First-principles data

sublimation Al2(C9H14N2)2(Me)2(s) → Al2(C9H14N2)2(Me)2(g) (C9H14N2 has SMILES CC(C)(C)[N-]Cc1ccc[n-]1), 4 formula units per primitive cell of the C2/c molecular crystal by r2SCAN-D4//rev-vdW-DF2 (remark: the same calculation in rev-vdW-DF2 missed its lab check on differences between like compounds) => ΔE_sub (static, no vibrations) 146.2 kJ mol⁻¹, enthalpy of sublimation at 298 K, estimated as the static sublimation energy minus 2RT 141.3 kJ mol⁻¹, DFT-D4 dispersion term in the electronic sublimation energy 87.8 kJ mol⁻¹
Ge at the Σ17 (410)[001] symmetric tilt grain boundary in fcc Cu, one solute atom per 0.79 nm² by RPBE (remark: the same calculation in r2SCAN missed its lab check) => E_seg at the most favorable segregation site, relative to a substitutional site in bulk Cu (negative if bound) -0.31 eV
CoSi2 in Fm-3m, interstitial Ti next to a vacancy of Co, in a hole beside the vacant site by RPBE (remark: not checked against measurements; probably only metastable against splitting into two defects) => formation energy relative to that of off-center Ti on Co's site -0.90 eV, relative formation energy of Ti (most stable site = 0) under extreme Co-rich conditions, at which a native defect forms at no energy cost 1.55 eV, relative formation energy of Ti (most stable site = 0) under extreme Si-rich conditions, at which a native defect forms at no energy cost 0.64 eV, E_f − E_f,min for Ti sites at mid-range chemical potentials 1.10 eV
monoclinic ZrO2, vacancy–silicon complex (Vac_O–Si_Zr), charge +1, spin 1/2, on the O site with 3 Zr at a mean 2.09 Å, about C1 symmetry, nucleus: Zr with 6 O at 2.03 to 2.29 Å, with the most spin by DD-PBE0 on HSE06 geometries (remark: not checked against measurements; this charge is never the stable one) => C_Q(⁹¹Zr) -47.1 MHz
the aqueous reaction Si(CH3)2(OSiH3)(C(CH3)3) + H2O → Si(OH)(CH3)2(C(CH3)3) + SiH3(OH), undissociated molecules at 1 mol/L in pure water, no explicit solvent by ωB97M-V/SMD//B3LYP-D4 (remark: checked against only a few measurements) => free-energy change ΔG from reactants to products at 25 °C 8.1 kJ mol⁻¹, electronic reaction energy 23.8 kJ mol⁻¹
bond cleavage in CH3OH* to yield CH2OH* and H* on Ru(10-15) with an acetylacetonate adlayer of 1.8 ligands nm⁻², 1.69 nm² cell, acac: acetylacetonate by optB88-vdW//rev-vdW-DF2 (remark: the same calculation in rev-vdW-DF2 missed its lab check on clean surfaces' barriers) => activation barrier relative to the adsorbed reactant 0.97 eV, reverse barrier height, E_b,rev, from products at infinite separation on the surface 1.14 eV
adsorbate-free (100) surface of Si0.5Ge0.5 with p(2×2)-ordered tilted dimers, C atom (in C4H10Ga; bonded to 2 H, C and Ga; one of 2 alike) of reacted GaEt3 (split into C4H10Ga (on Ge) and C2H5 (on Si)), areal coverage of 0.82 per square nanometer by HSE06 ΔSCF on r2SCAN+rVV10 geometries (remark: not checked against measurements; one random arrangement of the alloy; other products may be lower) => ΔBE(C 1s) relative to C bonded to 2 H, C and Ga in gaseous GaEt3 -0.72 eV
monolayer Al2Se3 in the α-In2Se3 structure, in a form that is polar, but stacked as AbBaC, on its own relaxed lattice by r2SCAN meta-GGA (remark: not checked against measurements) => relative energy (polar phase set to zero) 0.02 meV per 5-atom cell
V_O near the a-SiO2/β-Ga2O3(-201) interface, site 1.7 Å inside β-Ga2O3, measured from interface 2, coordinated by 3 Ga by HSE06 hybrid DFT (remark: one site in one model; a nearby site is lower; a lower state of another sort isn't counted; not converged with the cell's size; this method missed its lab check) => thermodynamic transition level ε(+2/0) relative to the β-Ga2O3 VBM 2.93 eV, transition level below conduction band of β-Ga2O3 (+2/0) 1.26 eV, thermodynamic charge-state transition energy (+2/0) measured from the valence band top of amorphous SiO2 3.30 eV, E_c − E(+2/0), amorphous SiO2 4.17 eV
MoCl5 on Al-precovered Mo(110) (14.3 Al/nm²), 1.12 nm² of surface per periodic cell by rev-vdW-DF2 (remark: this method missed its lab check on clean surfaces; it may split as it lands; an adsorbed state may be short-lived) => coverage-induced change in adsorption energy from the clean surface (positive if weaker) 2.06 eV
Si2N2O in Cmc21, B on Si's site next to O on N's site, charge -1, spin 1/2, about C1 symmetry, nucleus: N with 1 B at 1.54 Å and 2 Si at 1.70 to 1.71 Å, 1.54 Å from the atom with the most spin by r2SCAN on HSE06 geometries (remark: this charge is never the stable one) => ¹⁴N nuclear quadrupole coupling constant -1.99 MHz, N↑ − N↓ in the atom's Voronoi cell 0.059 electrons
O vacancy with 2 N in place of 2 O beside it near the interface of amorphous HfO2 on monolayer MoS2, at a depth of 1.1 Å in amorphous HfO2 from interface 1 by TASK (remark: one site in one model; involves a charge at which two N have bonded as N2 or its anion; the defect moves or rebonds away from this site; includes a wider rearrangement of the stack; the same calculation in HSE06 missed its lab check) => energy separation from the monolayer MoS2 VBM up to the (+6/+4) transition level 1.62 eV, energy separation from the monolayer MoS2 VBM up to the (+4/+3) transition level 1.59 eV, energy separation from the monolayer MoS2 VBM up to the (+3/0) transition level 1.53 eV
β-Si3N4(0001) with 6.0 NH2 and 6.0 NH per nm², band of the bend of SiH bonded to two Cl and N (mixed with the bend of NH bonded to two Si; the higher in wavenumber of 2 such; one mode per cell) at the reacting site after the step N-H* + SiHCl3 → N-SiHCl2* + HCl, 1.5 nm² cell by rev-vdW-DF2 (remark: such values missed their lab check in r2SCAN+rVV10; the product may have lower forms) => vibrational frequency in the harmonic approximation 811 cm^-1
alpha-Al2O3 in R-3c, interstitial Ta, charge -1, spin 1, about C1 symmetry, nucleus: O with 4 Al at 1.78 to 1.90 Å, part of the defect, 2.94 Å from the atom with the most spin by r2SCAN on HSE06 geometries (remark: this charge is never the stable one; the ground state is unsure; in a test radical the isotropic part was over 25% off the all-electron value) => isotropic ¹⁷O hyperfine constant A_iso -13.1 MHz, anisotropic ¹⁷O hyperfine coupling constant b (A∥ = a + 2b) -3.16 MHz
α-Ga2O3 in No. 167, magnesium substituting for gallium (Mg_Ga), defect charge of -1 by r2SCAN + T-matrix (remark: not checked against measurements; the defect's scattering is probably a little low; a charged defect's resonance can depend on the cell's size) => frequency of the lowest phonon-scattering resonance, sharp or broad, determined from scattering phase shifts 4.9 THz
pyridine adsorbed on Ge(110), with one H on each top Ge atom, molecularly adsorbed at 0.74 per nm² by r2SCAN+rVV10 => substrate deformation energy E_def,sub 0.01 eV, E_def(adsorbate) 0.00 eV, interaction energy of adsorbate and substrate frozen in their adsorbed geometries -0.37 eV, nonlocal vdW term of the adsorption energy -0.24 eV
O dangling bond (backed by three Hf) with added H near the interface of amorphous HfO2 on monolayer WS2, at a depth of 1.5 Å in amorphous HfO2 from interface 2 by HSE06+D3(BJ) (remark: one site in one model; a lower structure may be missing; not checked against measurements) => energy released on binding a free H atom, with the defect in charge state 0 both before and after 5.00 eV, passivation energy relative to a free H atom (positive for binding), mid-gap Fermi level of monolayer WS2 3.90 eV, binding energy (positive if bound) relative to a free H atom, Fermi level at the CBM of monolayer WS2 2.86 eV
alpha-TeO2, palladium substituting for tellurium (Pd_Te) by G0W0 from r2SCAN + r2SCAN relaxation energies (remark: less sure for a partly filled d or f shell; the host's gap may be too narrow; not converged with the cell's size; not checked against measurements) => charge-state transition level (+/0) referenced to the VBM 0.77 eV, charge-state transition level (0/-) referenced to the VBM 1.14 eV, charge-state transition level (-/2-) referenced to the VBM 1.60 eV, charge-state transition level (2-/3-) referenced to the VBM 3.41 eV
In-Zn-O in the amorphous phase (In:Zn at. ratio 5:1), In atom (bonded to 5 O; to 6 O without the defect; 2.49 Å from the defect) at an O vacancy (charge 0; the missing O was bonded to 4 In; nearest metals In at 1.9 Å, In at 2.3 Å, In at 2.5 Å, In at 2.7 Å and Zn at 3.1 Å) by r2SCAN meta-GGA (remark: not checked against measurements; a learned potential made the glass; it may ionize in a larger cell; with the core hole its sign may differ) => initial-state In 1s core-level binding energy shift relative to the In average in the defect-free film 0.35 eV, initial-state In 1s core-level binding energy shift relative to the same atom in the defect-free structure 0.34 eV
SiO2/strained-Si0.75Ge0.25(110) (in-plane lattice constant of Si), O atom (bonded to 1 B at 1.36 Å and 1 Si at 1.62 Å with an angle of 130°; bonded to the added B; 5.2 Å into the amorphous SiO2 from the interface) at a Si dangling bond (backed by three O) with B in place of the Si (charge 0; 4.1 Å into the amorphous SiO2 from the interface) in a stack by r2SCAN ΔSCF on HSE06 geometries (remark: atoms' shifts narrowly missed their lab check; one small model of the interface) => O 1s BE shift vs. the same atom without the defect 0.29 eV
AlAs, hydrogen–silicon complex (H_i–Si_Al), charge 0, C3v symmetry, local vibrational mode: the 2nd highest of 2, a bend or wag of H across its bond to Si, 2-fold degenerate by RPBE at r2SCAN's lattice => ω_harm (64-site cell, 1 k-point) 856 cm^-1
O vacancy with 2 F atoms added near the interface between Si4O5N2 and Si(001), 0.6 Å on the silicon side of interface no. 2 by HSE06 hybrid DFT (remark: one site in one model) => net spin moment, q = +1 1 μB, maximum Hirshfeld spin moment on a single atom (Si), charge state +1 0.48 μB
aqueous conversion of [Ce(C6H4O2)2(H2O)4]⁻ (distorted dodecahedral, doublet, ligand bound by 4 phenolic O) to [Ce(C6H4O2)2(H2O)2]⁻ (pentagonal pyramidal, doublet, ligand bound by 4 phenolic O), balanced by liquid water; ligand, in any protonation state: catecholate by LC-ωPBE-D3(BJ)/SMD//B3LYP-D4 with no outer waters (remark: not checked against measurements) => ΔG° at 25 °C -9.4 kJ mol⁻¹
the gas-phase insertion WF6 + SiHCl → W(SiHClF)F5 by ωB97X-D3(BJ) => entropy of reaction at 298 K and 1 bar -142.0 J/(mol K), reaction zero-point energy change ΔE_ZPE 11.2 kJ mol⁻¹
monoclinic HfO2 in No. 14, tantalum–tin complex (Ta_Hf–Sn_Hf), net spin moment: 1 μB for charge -2, 2 μB for charge -3 by HISS (remark: the pair isn't bound at some charges; the host also self-traps holes; such values missed their lab check) => vertical emission energy for radiative hole capture at charge state -3 5.32 eV
a-SiO2 surface with OH coverage of 4.1 nm⁻², etch step (*O)SiF3 + HF(g) + iPrOH(g) → *OH + CH3(CH(CH3)(OH))(g) + SiF4(g) (HF breaking the last Si-O back bond, with iPrOH as the proton's relay; once the site has reacted with 2 HF), Si site with initial Si-F bond lengths of 1.56, 1.57 and 1.57 Å and Si-O of 1.60 Å, cleavage of the 1.60 Å bond, 1.45 nm² surface cell by r2SCAN+rVV10 (remark: one patch of a glass that a learned potential made; one site of one small amorphous model; the saddle covers only part of the step; the surface is metastable, as it has a lower form) => zero-point vibrational energy (ZPVE) correction to the barrier height from the adsorbed state -0.03 eV, change in zero-point energy from the separated reactants to the transition state 0.10 eV
H-terminated 4H-SiC(000-1) (one H per top C) with 9.2 H per nm² replaced by F, reaction H(surface) + 1/2 F2(g) → F(surface) + 1/2 H2(g), simulation cell with a 0.98 nm² cross-section parallel to the surface by RPBE//r2SCAN+rVV10 (remark: r2SCAN+rVV10 missed its lab check on metals; a rebuilt layer, which a real surface needn't reach; on the hexagonally stacked one of this polytype's two terraces; this coverage is unstable against its neighbours, or a lower structure was missed) => ΔE_r averaged over coverage from 0 to this value -2.20 eV
TaSi2 in P6222, free-standing 0.97 nm diameter [10-10] nanowire, 42 atoms per repeat, as Ta14Si28 by r2SCAN meta-GGA (remark: partly reconstructed from the ideal cut) => DOS at E_F 0.477 states/(eV atom)
A-type La2O3, silicon–nitrogen complex (Si_La–N_O), -2 charge state, on the 6-fold coordinated O site (O–La = 2.73 Å) by r2SCAN meta-GGA (remark: such values missed their lab check) => O 1s core-electron binding energy shift ΔCEBE referenced to defect-free bulk (initial-state model, mean of 2 atoms at a distance of 4.3 Å from the defect centre) -0.21 eV
Ga-Zn-O in the amorphous phase (Ga:Zn at. ratio 1:5), Zn atom (bonded to 4 O at 1.94 to 2.01 Å), pristine, quenched model 3 by HSE06 on r2SCAN geometries (remark: such values missed their lab check; a learned potential made the glass) => ⁶⁷Zn C_Q -9.7 MHz
fluorinated wurtzite ZnO(10-10) slab, 11.9 F per nm², surface Zn atom (bonded to O and 2 F, and to Cl of the adsorbate; 1.3 Å below the adsorbate-free surface's top heavy atom) beside reacted SiCl4 (split into Cl3Si (on O) and Cl (on Zn)), areal coverage of 0.75 per square nanometer by r2SCAN+rVV10 (remark: the surface is metastable, as it has a lower form; other products may be lower) => Zn–O bond length 1.93 Å, shortest Zn–F bond length 1.94 Å, longest Zn–F bond length 2.08 Å, substrate–adsorbate bond distance d(Zn–Cl) 2.27 Å
reactant complex of the gas-phase reaction MoCp2 + SiH3NHSiH3 → MoH(N(SiH3)2)Cp2, triplet; second reactant: a molecular model of an imide bridge; surface modeled: silicon nitride by ωB97X-D3(BJ) => distance between the H and N atoms whose bond is broken in the reaction 1.02 Å, Mayer bond order for the hydrogen–nitrogen bond that undergoes cleavage in the reaction 0.86, distance between the Mo and H atoms that become bonded in the reaction 2.73 Å, Mayer bond index of the Mo-H bond that the reaction creates 0.06, distance between the Mo and N atoms that become bonded in the reaction 3.74 Å, Mayer bond index of the Mo-N bond that the reaction creates 0.00